DFT results

We ran RPBE//rev-vdW-DF2 on the reaction Hacac* → acac* + H* on Mo(110) (Hacac: acetylacetone (enol), acac: acetylacetonate) and found that its activation barrier from the adsorbed reactant is 0.50 eV and its energy of the transition state relative to the gas-phase reactant is -0.13 eV.
We ran optB88-vdW//rev-vdW-DF2 on the decomposition of surface-bound NH3 to surface-bound NH2 and H on Rh(111) with 2.0 coadsorbed CH2CHCH2 per nm² (1.01 nm² cell) (remark: the same calculation in rev-vdW-DF2 missed its lab check on clean surfaces' barriers) and found that its activation barrier from the adsorbed reactant is 1.33 eV, its reverse activation barrier from the separately adsorbed products is 1.26 eV, its energy of the transition state relative to the gas-phase reactant is 0.42 eV and its energy of the transition state less that on the clean surface, both relative to the gas is 0.12 eV.
We ran RPBE//rev-vdW-DF2 on the step c-[CH2CH2CHCHCH](ad) → CpH(ad) + H(ad) on the (111) facet of Ir and found that its activation barrier from the adsorbed reactant is 0.52 eV.
When the surface step cyclo[CH(SiH2)CHCHCHCH]* → (Cp)* + SiH2* on the Si-terminated C54-TiSi2(111) surface is calculated with r²SCAN+rVV10//rev-vdW-DF2 (remark: the same calculation in rev-vdW-DF2 missed its lab check), the activation barrier from the adsorbed reactant is 0.47 eV.
We ran optB88-vdW//rev-vdW-DF2 on the bond scission of adsorbed CHCHCHCHCHCH that gives CHCHCHCHCHC* and H* on cobalt (0001) (remark: the same calculation in rev-vdW-DF2 missed its lab check) and found that its activation barrier from the adsorbed reactant is 0.49 eV.
We ran r²SCAN+rVV10//rev-vdW-DF2 on the reaction CH2CHC(CCH)CHC* → CHCHC(CCH)CHC* + H* on Ru(10-15) (remark: the same calculation in rev-vdW-DF2 missed its lab check) and found that its activation barrier from the adsorbed reactant is 0.57 eV.
When the reaction Al(CH3CH(CH2)CH3)2(CH3)* → Al(CH3CH(CH2)CH3)2* + CH3* on Al-terminated Al3Ta(110) is calculated with r²SCAN+rVV10//rev-vdW-DF2 (remark: the same calculation in rev-vdW-DF2 missed its lab check; a bond is so stretched that an adsorbate may be little more than its pieces), the activation barrier from the adsorbed reactant is 0.50 eV.
When Al(N(CH3)3)* dissociating to Al* + N(CH3)3* on NiAl(110) terminated by both Al and Ni is calculated with rev-vdW-DF2 (remark: this method missed its lab check), the activation barrier from the adsorbed reactant is 0.97 eV.
We ran rev-vdW-DF2 on the reaction Al(CH3)Cl2* → AlCl2* + CH3* on Al/Co-terminated CoAl(110) (remark: this method missed its lab check) and found that its activation barrier from the adsorbed reactant is 0.48 eV and its energy of the transition state relative to the gas-phase reactant is -1.28 eV.
We ran RPBE//rev-vdW-DF2 on the dissociation step *N2 → 2 *N on the (110) facet of RhAl terminated by both Al and Rh (remark: a much lower path may exist) and found that its activation barrier from the adsorbed reactant is 3.61 eV and its energy of the transition state relative to the gas-phase reactant is 3.45 eV.
When COOH* → CO2* + H* on Ni/Si-terminated NiSi(111) is calculated with rev-vdW-DF2 (remark: this method missed its lab check), the activation barrier from the adsorbed reactant is 0.68 eV.
We ran RPBE//rev-vdW-DF2 on loss of a C atom from CCCC* to the Al-terminated Al3Ti(110) surface, leaving CCC* + C* (remark: the surface itself rearranges) and found that its activation barrier from the adsorbed reactant is 0.59 eV.
When the dissociation step Mo(NH2)(CO)2(ad) → Mo(NH2)(CO)(ad) + CO(ad) on β-Mo2N(001) with mixed Mo/N termination is calculated with optB88-vdW//rev-vdW-DF2 (remark: the same calculation in rev-vdW-DF2 missed its lab check; the surface itself rearranges), the activation barrier from the adsorbed reactant is 0.96 eV.
When SiH3SiH* → SiH3* + SiH* on Si-terminated CoSi2(111) is calculated with optB88-vdW//rev-vdW-DF2 (remark: the same calculation in rev-vdW-DF2 missed its lab check; an earlier saddle may be higher), the activation barrier from the adsorbed reactant is 0.58 eV.
When WBr* + * → W* + Br* on Si-terminated tetragonal WSi2(112), with * a surface site is calculated with optB88-vdW//rev-vdW-DF2 (remark: the same calculation in rev-vdW-DF2 missed its lab check), the activation barrier from the adsorbed reactant is 1.19 eV.
When CH2C* → CHC* + H* on Al/Ir-terminated IrAl(110) is calculated with RPBE//rev-vdW-DF2, the activation barrier from the adsorbed reactant is 1.13 eV.
When the reaction CH3C(CH)NC(CH3)(O)O* → CH3C(CH)N* + CH3C(O)O* on Cu(111) is calculated with optB88-vdW//rev-vdW-DF2 (remark: the same calculation in rev-vdW-DF2 missed its lab check), the activation barrier from the adsorbed reactant is 0.33 eV.
We ran optB88-vdW//rev-vdW-DF2 on the reaction CH2NH* → CH2N* + H* on W(110) (remark: the same calculation in rev-vdW-DF2 missed its lab check) and found that its activation barrier from the adsorbed reactant is 0.99 eV and its energy of the transition state relative to the gas-phase reactant is -1.70 eV.
We ran rev-vdW-DF2 on the bond scission of adsorbed CHNH2 that gives CNH2* and H* on nickel (111) (remark: this method missed its lab check) and found that its activation barrier from the adsorbed reactant is 0.16 eV.
When TiNI2* → TiNI* + I* on N/Ti-terminated TiN(100) is calculated with rev-vdW-DF2 (remark: this method missed its lab check; the saddle has no imaginary mode on a rigid slab), the activation barrier from the adsorbed reactant is 1.31 eV.
When Ta(NH2)* + HI* formation from Ta(NH2)(HI)* on the (10-11) plane of ε-TaN with a terminating N layer is calculated with optB88-vdW//rev-vdW-DF2 (remark: the same calculation in rev-vdW-DF2 missed its lab check), the activation barrier from the adsorbed reactant is 0.32 eV.
We ran r²SCAN+rVV10//rev-vdW-DF2 on CHNH2* → CHNH* + H* on Hf/N-terminated HfN(100) (remark: the same calculation in rev-vdW-DF2 missed its lab check) and found that its activation barrier from the adsorbed reactant is 0.61 eV.
When the reaction Cu(cyclo[CH2CH2CHCHCH2CHCHCH])* → Cu* + cyclo[CH2CH2CHCHCH2CHCHCH]* on Al-terminated θ-CuAl2(001) is calculated with RPBE//rev-vdW-DF2 (remark: the saddle has no imaginary mode on a rigid slab; the surface itself rearranges), the activation barrier from the adsorbed reactant is 0.49 eV.
We ran r²SCAN+rVV10//rev-vdW-DF2 on the reaction SiH3N(C(CH3)(NCH3))(CH3)* → Me-amd* + SiH3* on Sc/Si-terminated ScSi(010) (axes c < a < b) (Me-amd: N,N'-dimethylacetamidinate) (remark: the same calculation in rev-vdW-DF2 missed its lab check; it probably has a faster way to split) and found that its activation barrier from the adsorbed reactant is 0.21 eV and its energy of the transition state relative to the gas-phase reactant is -2.28 eV.